Computed values

Compound & Symmetry & Case & Method & Remark & Result \\
\hline
tetragonal CsCoO2 & P4/nmm, no. 129 & - & r2SCAN+U & - & E_f -1.34 eV per atom \\
Ag3Sb & I4/mmm & - & DFT-r2SCAN & - & net magnetic moment μ 0.00 μB/atom \\
La3CrO6 & P21/c & - & a learned potential, on a structure that the potential relaxed and DFT didn't & - & MLIP-relaxed volume (no DFT relaxation) 14.31 Å³/atom; formation energy from a machine-learning potential on its own relaxed structure without DFT relaxation -3.318 eV per atom; MLP-predicted formation energy with respect to competing phases for a structure relaxed by the MLP only, without DFT 143 meV atom⁻¹ \\
Na2PdI4 & P4/mmm & - & r2SCAN+rVV10 & - & E_f -0.85 eV per atom \\
Ni2CoS4 & Imma & - & DFT-r2SCAN & - & E_f -0.53 eV per atom \\
hexagonal ErGa2 & P6/mmm, no. 191 & - & DFT-PBE & 4f levels left out & calculated energy gap 0.00 eV \\
orthorhombic MnCrTe2I & Pnma, no. 62 & - & r2SCAN+rVV10 & - & E_f -0.56 eV per atom \\
tetragonal CaCuTeF & P4/nmm, no. 129 & - & DFT-r2SCAN & - & E_f -2.05 eV per atom \\
rhombohedral NaAlS2 & R-3m, no. 166 & share: 17 & PBE0 with 17% exact exchange & - & PBE0 band gap with 17% exact exchange 3.72 eV \\
Ca2BC2N2(CN) & Cm & - & r2SCAN+rVV10 & - & average volume per atom 14.6 Å³/atom \\
cubic LaMgCu2 & Fm-3m, no. 225 & - & DFT-r2SCAN & - & E_f -0.11 eV per atom \\
Pb2LaF7 & R-3m & - & DFT-HSE06 & - & calculated energy gap 5.77 eV \\
MgBe4CN2 & R-3m & - & DFT-r2SCAN & - & E_f -0.86 eV per atom \\
monoclinic KCo3Te3 & C2/m, no. 12 & - & r2SCAN+rVV10 & - & E_f -0.24 eV per atom \\
tetragonal sodium lanthanum disulfide (NaLaS2) & I4_1/amd, no. 141 & - & r2SCAN+rVV10 & - & net magnetic moment μ 0.00 μB/atom \\
tetragonal KNaLi2O2 & P4/nmm, no. 129 & - & DFT-r2SCAN & - & bulk elastic modulus 54 GPa \\
monoclinic rubidium tetrachloroferrate(III) (RbFeCl4) & P2_1, no. 4 & - & r2SCAN+U+rVV10 & - & maximum atomic magnetic moment μ_max 3.90 Bohr magnetons; saturation magnetization 0.00 T; lowest energy among non-FM spin configurations, referenced to FM -2 meV per magnetic atom \\
tetragonal BaCrCoP2 & I-4m2, no. 119 & - & DFT-r2SCAN & the magnetic order is undecided & net magnetic moment μ 0.22 μB/atom \\
rhombohedral TlBaI3 & R3c, no. 161 & - & HSEsol & - & average volume per atom 49.8 Å³/atom \\
monoclinic KEuPdO3 & C2/m, no. 12 & - & DFT-PBEsol & - & Hubbard-I f-to-conduction-band excitation energy 7.5 eV \\
hexagonal SrAuSi & P-6m2, no. 187 & - & DFT-PBE & - & density ρ 6.95 g/cc; energy relative to competing phases -78 meV atom⁻¹; crystal binding energy relative to isolated atoms 3.72 eV per atom; DOS at E_F 0.55 per eV per atom \\
vacancy-ordered double perovskite Rb2SnBr6 & Fm-3m & - & DFT-HSE06 & - & calculated energy gap 2.18 eV \\
orthorhombic K2CuAlP2 & Ibam, no. 72 & - & DFT-r2SCAN & - & high-frequency dielectric constant ε_∞ (r2SCAN) 7.06 \\
Ba2Fe2O3S2 & R-3c & - & DFT-r2SCAN & - & net magnetic moment μ 0.00 μB/atom \\